Computed values

r2SCAN run on rhombohedral Al2MgSiO6 [R3, #146], (10-10)-oriented surface finished: γ_surf = 1.90 J/m2